Relaxed structures from a DFT study of N on Ge's site at the Lomer edge dislocation in Ge (Fd-3m)

They can include metastable forms and reference structures, such as a clean host or a free molecule. Learned potentials proposed many of the starting structures, and made any amorphous part.

The defect in the dipole's cell (Ge559N, net moment 0.4 μB), relaxed in r2SCAN:
560
Lattice="19.962 -20.1924 -2.0262 19.9653 20.1924 1.9898 0 0 16.0607" pbc="T T T"
Ge 12.604 -12.162 -0.058
Ge 27.836 -0.504 -0.06
Ge 33.372 -0.503 -0.066
Ge 20.053 -18.038 -0.018
Ge 22.157 -16.591 -0.021
Ge 18.176 -16.55 -0.016
Ge 20.492 -12.272 -0.019
Ge 24.506 -12.271 -0.023
Ge 16.593 -12.208 -0.011
Ge 14.625 -10.823 -0.047
Ge 18.565 -10.789 -0.015
Ge 22.504 -10.821 -0.021
Ge 26.574 -10.845 -0.025
Ge 8.649 -6.777 -0.009
Ge 12.644 -6.775 -0.013
Ge 16.52 -6.615 -0.012
Ge 20.403 -6.493 -0.017
Ge 24.435 -6.447 -0.022
Ge 28.559 -6.301 -0.026
Ge 32.655 -6.299 -0.031
Ge 10.646 -5.478 -0.01
Ge 6.784 -5.269 -0.008
Ge 14.51 -5.268 -0.013
Ge 18.361 -5.065 -0.014
Ge 22.344 -5.032 -0.019
Ge 26.406 -4.946 -0.024
Ge 34.809 -4.944 -0.033
Ge 30.607 -4.764 -0.026
Ge 9.402 -1.314 -0.008
Ge 11.896 -1.313 -0.009
Ge 1.604 -0.75 -0.001
Ge 5.636 -0.825 -0.004
Ge 15.662 -0.825 -0.015
Ge 19.689 -0.753 -0.018
Ge 23.725 -0.69 -0.024
Ge 37.488 -0.687 -0.04
Ge 30.605 4.162 1.877
Ge 28.648 8.029 1.936
Ge 26.625 9.368 1.95
Ge 19.688 -19.444 1.99
Ge 22.342 -15.157 1.987
Ge 18.364 -15.132 1.992
Ge 20.402 -13.697 1.99
Ge 24.432 -13.737 1.985
Ge 16.526 -13.583 1.994
Ge 14.637 -9.469 1.972
Ge 10.645 -9.442 1.992
Ge 18.564 -9.399 1.993
Ge 22.506 -9.367 1.987
Ge 26.575 -9.341 1.982
Ge 30.608 -9.329 1.979
Ge 8.633 -8.117 1.994
Ge 12.655 -8.116 1.99
Ge 16.569 -8.011 1.981
Ge 20.495 -7.92 1.99
Ge 24.509 -7.914 1.984
Ge 28.586 -7.819 1.981
Ge 10.648 -4.18 2
Ge 6.873 -3.91 2
Ge 14.426 -3.908 1.997
Ge 18.176 -3.651 1.995
Ge 22.162 -3.598 1.986
Ge 26.279 -3.467 1.97
Ge 34.935 -3.463 1.962
Ge 30.606 -3.217 1.974
Ge 8.876 -2.604 1.999
Ge 12.421 -2.606 1.998
Ge 5.193 -2.224 2.004
Ge 16.106 -2.223 1.994
Ge 20.054 -2.159 1.992
Ge 24.074 -2.101 1.985
Ge 37.143 -2.101 1.969
Ge 28.252 -1.925 1.965
Ge 32.958 -1.925 1.959
Ge 8.279 1.97 2.001
Ge 13.019 1.969 1.995
Ge 4.11 2.111 2.006
Ge 17.182 2.111 1.989
Ge 21.192 2.154 1.988
Ge 25.14 2.223 1.987
Ge 36.066 2.225 1.977
Ge 28.823 2.608 1.985
Ge 32.387 2.607 1.985
Ge 10.649 3.242 1.998
Ge 6.307 3.495 2.002
Ge 14.987 3.499 1.994
Ge 19.092 3.606 1.99
Ge 23.066 3.644 1.987
Ge 26.817 3.907 1.982
Ge 34.39 3.91 1.977
Ge 8.624 7.829 2
Ge 12.669 7.83 1.996
Ge 16.747 7.925 1.991
Ge 20.759 7.924 1.985
Ge 24.657 7.984 1.987
Ge 10.647 9.341 1.998
Ge 14.679 9.351 1.994
Ge 18.748 9.376 1.989
Ge 22.687 9.405 1.986
Ge 30.608 9.418 1.967
Ge 24.74 13.577 1.986
Ge 20.856 13.703 1.989
Ge 16.821 13.75 1.993
Ge 22.9 15.128 1.988
Ge 18.915 15.163 1.991
Ge 30.607 5.46 3.939
Ge 20.056 -18.037 3.997
Ge 18.179 -16.55 3.998
Ge 22.16 -16.591 3.994
Ge 20.498 -12.268 3.998
Ge 24.509 -12.27 3.993
Ge 16.592 -12.213 4.001
Ge 12.647 -12.105 4.003
Ge 14.653 -10.783 4.002
Ge 18.565 -10.794 4
Ge 22.509 -10.817 3.996
Ge 26.576 -10.842 3.991
Ge 8.649 -6.789 4.006
Ge 12.645 -6.787 4.003
Ge 16.504 -6.643 4
Ge 20.402 -6.493 3.996
Ge 24.438 -6.441 3.987
Ge 28.56 -6.298 3.986
Ge 32.655 -6.296 3.982
Ge 10.646 -5.489 4.005
Ge 6.787 -5.276 4.006
Ge 14.507 -5.276 4.002
Ge 18.348 -5.083 3.998
Ge 22.343 -5.03 3.994
Ge 26.41 -4.936 3.983
Ge 34.806 -4.934 3.974
Ge 30.607 -4.759 3.982
Ge 9.403 -1.314 4.005
Ge 11.896 -1.313 4.004
Ge 5.64 -0.826 4.011
Ge 15.658 -0.825 4
Ge 19.683 -0.752 3.997
Ge 1.609 -0.749 4.013
Ge 23.717 -0.692 3.995
Ge 37.495 -0.688 3.979
Ge 27.821 -0.543 3.99
Ge 33.387 -0.542 3.984
Ge 7.869 0.553 4.009
Ge 13.43 0.555 4.002
Ge 3.765 0.693 4.014
Ge 17.531 0.697 3.997
Ge 21.562 0.751 3.996
Ge 25.59 0.829 3.993
Ge 35.62 0.829 3.983
Ge 29.358 1.319 3.99
Ge 31.85 1.32 3.99
Ge 10.648 4.778 4.006
Ge 6.442 4.958 4.01
Ge 14.851 4.96 4.001
Ge 18.907 5.039 3.997
Ge 22.881 5.061 3.994
Ge 26.734 5.268 3.989
Ge 34.478 5.268 3.984
Ge 8.598 6.312 4.008
Ge 12.695 6.314 4.004
Ge 16.819 6.461 4
Ge 20.846 6.499 3.996
Ge 24.721 6.608 3.991
Ge 28.613 6.755 3.981
Ge 32.599 6.757 3.977
Ge 26.617 10.722 3.968
Ge 18.749 10.829 3.997
Ge 22.691 10.795 3.994
Ge 14.679 10.855 4.002
Ge 24.686 12.181 3.979
Ge 16.746 12.282 3.999
Ge 20.761 12.276 3.996
Ge 12.668 12.375 4.003
Ge 23.087 16.543 3.998
Ge 19.097 16.599 3.997
Ge 21.208 18.034 3.998
Ge 19.69 -19.446 6.003
Ge 22.342 -15.157 6.003
Ge 18.364 -15.133 6.006
Ge 20.402 -13.697 6.004
Ge 24.433 -13.737 6
Ge 16.526 -13.583 6.008
Ge 14.639 -9.468 6.031
Ge 10.645 -9.442 6.017
Ge 18.565 -9.397 6.006
Ge 22.51 -9.361 6.004
Ge 26.577 -9.337 5.998
Ge 30.608 -9.326 5.995
Ge 8.633 -8.117 6.019
Ge 12.656 -8.115 6.015
Ge 16.57 -8.01 6.019
Ge 20.496 -7.917 6.005
Ge 24.514 -7.904 6.001
Ge 28.586 -7.813 5.997
Ge 10.648 -4.181 6.009
Ge 6.873 -3.91 6.012
Ge 14.426 -3.909 6.008
Ge 18.174 -3.653 6.001
Ge 22.159 -3.601 6.002
Ge 26.267 -3.486 5.998
Ge 34.947 -3.481 5.99
Ge 30.606 -3.229 5.994
Ge 8.876 -2.604 6.011
Ge 12.421 -2.606 6.01
Ge 5.194 -2.225 6.016
Ge 16.105 -2.224 6.007
Ge 20.051 -2.161 6.001
Ge 24.07 -2.105 6.003
Ge 37.147 -2.105 5.986
Ge 28.237 -1.96 5.997
Ge 32.973 -1.96 5.991
Ge 8.28 1.969 6.016
Ge 13.018 1.969 6.01
Ge 4.112 2.111 6.021
Ge 17.18 2.111 6.004
Ge 21.189 2.154 6.002
Ge 25.138 2.223 5.999
Ge 36.069 2.225 5.99
Ge 28.827 2.609 5.994
Ge 32.383 2.608 5.993
Ge 10.649 3.241 6.013
Ge 6.309 3.495 6.017
Ge 14.986 3.499 6.009
Ge 19.089 3.607 6.005
Ge 23.064 3.644 6.002
Ge 26.819 3.905 5.996
Ge 34.389 3.907 5.992
Ge 30.605 4.172 5.993
Ge 8.625 7.83 6.016
Ge 12.669 7.832 6.012
Ge 16.744 7.927 6.008
Ge 20.753 7.927 6.003
Ge 24.659 7.979 5.999
Ge 28.605 8.086 5.996
Ge 10.646 9.343 6.014
Ge 14.678 9.354 6.011
Ge 18.743 9.38 6.007
Ge 22.686 9.4 6
Ge 26.597 9.407 5.998
Ge 30.608 9.42 5.995
Ge 24.755 13.55 5.998
Ge 20.857 13.703 6.003
Ge 16.819 13.756 6.002
Ge 22.912 15.111 6
Ge 18.916 15.166 6.004
Ge 20.053 -18.039 8.011
Ge 18.177 -16.551 8.011
Ge 22.157 -16.592 8.01
Ge 20.492 -12.271 8.014
Ge 24.507 -12.27 8.008
Ge 16.593 -12.208 8.012
Ge 14.625 -10.823 8.048
Ge 18.565 -10.789 8.013
Ge 22.506 -10.819 8.01
Ge 26.575 -10.843 8.005
Ge 8.649 -6.777 8.022
Ge 12.645 -6.775 8.018
Ge 16.52 -6.614 8.014
Ge 20.404 -6.491 8.012
Ge 24.44 -6.439 8.013
Ge 28.56 -6.296 8.007
Ge 32.654 -6.294 8.003
Ge 10.646 -5.478 8.02
Ge 6.784 -5.269 8.022
Ge 14.51 -5.268 8.018
Ge 18.361 -5.064 8.012
Ge 22.345 -5.029 8.012
Ge 26.411 -4.934 8.015
Ge 34.804 -4.932 8.006
Ge 30.607 -4.758 8.006
Ge 9.403 -1.315 8.019
Ge 11.896 -1.314 8.018
Ge 1.611 -0.752 8.027
Ge 5.64 -0.826 8.025
Ge 15.658 -0.826 8.014
Ge 19.682 -0.755 8.01
Ge 23.717 -0.693 8.01
Ge 37.496 -0.688 7.994
Ge 27.821 -0.544 8.005
Ge 33.388 -0.542 7.999
Ge 7.869 0.552 8.023
Ge 13.429 0.554 8.017
Ge 3.764 0.692 8.027
Ge 17.531 0.696 8.011
Ge 21.56 0.748 8.008
Ge 25.59 0.829 8.005
Ge 35.62 0.829 7.995
Ge 29.358 1.319 7.999
Ge 31.85 1.32 7.997
Ge 10.648 4.777 8.021
Ge 6.442 4.958 8.025
Ge 14.85 4.96 8.016
Ge 18.907 5.038 8.012
Ge 22.882 5.061 8.008
Ge 26.733 5.267 8.004
Ge 34.479 5.268 7.999
Ge 30.607 5.461 8.047
Ge 8.599 6.312 8.023
Ge 12.695 6.314 8.019
Ge 16.819 6.46 8.015
Ge 20.846 6.499 8.01
Ge 24.721 6.608 8.005
Ge 28.613 6.755 8.012
Ge 32.599 6.756 8.008
Ge 26.616 10.723 8.027
Ge 18.744 10.835 8.014
Ge 22.69 10.797 8.007
Ge 14.678 10.859 8.018
Ge 24.685 12.183 8.017
Ge 16.74 12.292 8.016
Ge 20.76 12.278 8.01
Ge 12.667 12.381 8.019
Ge 23.089 16.541 8.005
Ge 19.1 16.597 8.013
Ge 21.211 18.032 8.007
Ge 12.603 -12.163 8.064
Ge 19.678 -19.445 10.019
Ge 22.338 -15.159 10.019
Ge 18.358 -15.138 10.023
Ge 20.399 -13.7 10.021
Ge 24.43 -13.739 10.016
Ge 16.541 -13.568 10.02
Ge 10.645 -9.426 10.031
Ge 14.659 -9.432 10.021
Ge 18.567 -9.395 10.021
Ge 22.509 -9.366 10.017
Ge 26.577 -9.34 10.013
Ge 30.608 -9.329 10.01
Ge 8.63 -8.105 10.03
Ge 12.658 -8.104 10.027
Ge 16.588 -7.986 10.02
Ge 20.498 -7.918 10.02
Ge 24.511 -7.913 10.016
Ge 28.586 -7.818 10.012
Ge 10.648 -4.175 10.027
Ge 6.872 -3.905 10.029
Ge 14.427 -3.904 10.025
Ge 18.179 -3.646 10.022
Ge 22.162 -3.598 10.019
Ge 26.28 -3.466 10.028
Ge 34.934 -3.462 10.019
Ge 30.606 -3.217 10.015
Ge 8.875 -2.6 10.028
Ge 12.421 -2.602 10.027
Ge 5.191 -2.221 10.033
Ge 16.108 -2.22 10.023
Ge 20.056 -2.155 10.021
Ge 24.074 -2.101 10.021
Ge 37.143 -2.101 10.004
Ge 28.253 -1.924 10.031
Ge 32.957 -1.924 10.025
Ge 8.279 1.969 10.031
Ge 13.019 1.968 10.025
Ge 4.11 2.11 10.036
Ge 17.181 2.11 10.019
Ge 21.192 2.152 10.017
Ge 25.14 2.223 10.012
Ge 36.067 2.224 10.002
Ge 28.822 2.608 10.003
Ge 32.387 2.607 10.001
Ge 10.649 3.241 10.028
Ge 6.307 3.494 10.032
Ge 14.987 3.498 10.023
Ge 19.092 3.605 10.02
Ge 23.066 3.643 10.015
Ge 26.817 3.908 10.01
Ge 34.39 3.909 10.006
Ge 8.624 7.83 10.03
Ge 12.669 7.831 10.026
Ge 16.746 7.926 10.023
Ge 20.758 7.925 10.018
Ge 24.657 7.984 10.01
Ge 10.646 9.342 10.028
Ge 14.679 9.353 10.025
Ge 18.746 9.378 10.02
Ge 22.686 9.406 10.014
Ge 26.626 9.368 10.045
Ge 30.608 9.418 10.022
Ge 24.739 13.578 10.011
Ge 20.854 13.705 10.019
Ge 16.816 13.758 10.029
Ge 22.899 15.13 10.015
Ge 18.914 15.167 10.022
Ge 30.605 4.161 10.109
Ge 28.648 8.029 10.056
Ge 20 -18.034 12.028
Ge 22.126 -16.592 12.025
Ge 18.104 -16.55 12.029
Ge 20.498 -12.27 12.028
Ge 24.509 -12.271 12.023
Ge 16.599 -12.204 12.031
Ge 12.667 -12.077 12.033
Ge 10.643 -10.767 12.034
Ge 14.673 -10.761 12.031
Ge 18.572 -10.787 12.029
Ge 22.509 -10.819 12.025
Ge 26.576 -10.844 12.02
Ge 8.648 -6.773 12.037
Ge 12.646 -6.771 12.033
Ge 16.519 -6.616 12.031
Ge 20.403 -6.492 12.027
Ge 24.435 -6.448 12.023
Ge 28.559 -6.301 12.019
Ge 32.655 -6.299 12.015
Ge 10.646 -5.477 12.035
Ge 6.782 -5.266 12.037
Ge 14.511 -5.266 12.033
Ge 18.36 -5.066 12.029
Ge 22.344 -5.032 12.026
Ge 26.406 -4.946 12.022
Ge 34.81 -4.944 12.013
Ge 30.607 -4.764 12.015
Ge 9.402 -1.312 12.036
Ge 11.896 -1.311 12.035
Ge 5.636 -0.824 12.042
Ge 15.662 -0.824 12.031
Ge 19.69 -0.75 12.029
Ge 1.603 -0.747 12.046
Ge 23.726 -0.691 12.03
Ge 37.487 -0.687 12.013
Ge 7.866 0.553 12.039
Ge 13.433 0.555 12.033
Ge 3.758 0.692 12.043
Ge 17.538 0.696 12.027
Ge 21.573 0.75 12.025
Ge 25.603 0.829 12.018
Ge 35.608 0.829 12.008
Ge 29.371 1.389 12.041
Ge 31.839 1.391 12.041
Ge 10.648 4.778 12.036
Ge 6.44 4.957 12.04
Ge 14.853 4.959 12.031
Ge 18.911 5.036 12.028
Ge 22.887 5.056 12.025
Ge 26.712 5.283 12.008
Ge 34.5 5.284 12.004
Ge 8.597 6.311 12.038
Ge 12.696 6.313 12.034
Ge 16.821 6.459 12.031
Ge 20.848 6.496 12.028
Ge 24.705 6.624 12.018
Ge 18.746 10.831 12.028
Ge 22.687 10.799 12.022
Ge 26.595 10.76 12.017
Ge 14.678 10.856 12.033
Ge 24.667 12.206 12.018
Ge 16.744 12.283 12.03
Ge 20.757 12.278 12.025
Ge 12.667 12.376 12.034
Ge 23.084 16.548 12.025
Ge 19.096 16.599 12.031
Ge 21.206 18.037 12.027
Ge 27.837 -0.503 12.056
Ge 33.372 -0.501 12.05
Ge 28.644 6.688 12.099
Ge 32.568 6.687 12.096
Ge 30.606 5.273 12.305
Ge 19.679 -19.447 14.037
Ge 22.337 -15.159 14.032
Ge 18.358 -15.137 14.035
Ge 20.398 -13.7 14.032
Ge 24.43 -13.739 14.029
Ge 16.541 -13.567 14.042
Ge 10.645 -9.427 14.039
Ge 14.66 -9.431 14.042
Ge 18.568 -9.395 14.038
Ge 22.509 -9.366 14.033
Ge 26.576 -9.34 14.028
Ge 30.608 -9.33 14.025
Ge 8.63 -8.106 14.043
Ge 12.658 -8.105 14.039
Ge 16.588 -7.986 14.042
Ge 20.498 -7.918 14.036
Ge 24.511 -7.913 14.031
Ge 28.586 -7.819 14.027
Ge 10.648 -4.175 14.043
Ge 6.872 -3.906 14.046
Ge 14.427 -3.904 14.042
Ge 18.178 -3.648 14.037
Ge 22.16 -3.602 14.033
Ge 26.267 -3.487 14.029
Ge 34.948 -3.483 14.02
Ge 30.606 -3.232 14.025
Ge 8.876 -2.601 14.044
Ge 12.421 -2.602 14.043
Ge 5.192 -2.222 14.049
Ge 16.108 -2.221 14.039
Ge 20.056 -2.158 14.036
Ge 24.072 -2.108 14.034
Ge 37.145 -2.107 14.017
Ge 28.241 -1.96 14.028
Ge 32.969 -1.961 14.022
Ge 8.272 1.969 14.047
Ge 13.026 1.969 14.041
Ge 17.204 2.111 14.035
Ge 21.246 2.157 14.034
Ge 25.253 2.225 14.029
Ge 35.957 2.226 14.02
Ge 29.039 2.834 14.024
Ge 32.171 2.834 14.024
Ge 10.649 3.243 14.044
Ge 6.295 3.495 14.048
Ge 14.999 3.498 14.039
Ge 19.124 3.605 14.035
Ge 23.14 3.644 14.032
Ge 26.902 3.969 14.027
Ge 34.307 3.969 14.023
N 30.606 4.116 14.023
Ge 8.624 7.829 14.045
Ge 12.669 7.83 14.042
Ge 16.744 7.925 14.037
Ge 20.752 7.926 14.032
Ge 24.651 7.988 14.029
Ge 28.586 8.115 14.027
Ge 10.647 9.341 14.043
Ge 14.677 9.352 14.04
Ge 18.743 9.378 14.035
Ge 22.68 9.407 14.03
Ge 26.578 9.43 14.028
Ge 24.74 13.576 14.029
Ge 20.856 13.704 14.034
Ge 16.821 13.75 14.038
Ge 22.9 15.128 14.032
Ge 18.915 15.164 14.036
Ge 4.088 2.111 14.052
Ge 30.607 5.273 15.742
Ge 13.432 0.554 16.049
Ge 17.537 0.696 16.044
Ge 21.571 0.748 16.043
Ge 25.603 0.829 16.042
Ge 35.607 0.829 16.032
Ge 29.37 1.388 16.007
Ge 31.838 1.389 16.007
Ge 14.853 4.959 16.046
Ge 18.911 5.036 16.041
Ge 22.888 5.056 16.036
Ge 26.713 5.284 16.046
Ge 34.5 5.285 16.04
Ge 12.697 6.313 16.049
Ge 16.821 6.459 16.044
Ge 20.849 6.496 16.038
Ge 24.706 6.624 16.039
Ge 28.646 6.687 15.955
Ge 32.566 6.688 15.951
Ge 18.746 10.831 16.044
Ge 22.688 10.799 16.039
Ge 26.595 10.759 16.038
Ge 14.678 10.856 16.048
Ge 24.667 12.207 16.04
Ge 16.744 12.283 16.046
Ge 20.757 12.277 16.041
Ge 12.667 12.375 16.049
Ge 23.085 16.546 16.041
Ge 19.099 16.595 16.044
Ge 21.207 18.034 16.042
Ge 7.867 0.552 16.055
Ge 3.759 0.692 16.06
Ge 10.648 4.777 16.051
Ge 6.44 4.957 16.055
Ge 8.598 6.311 16.053
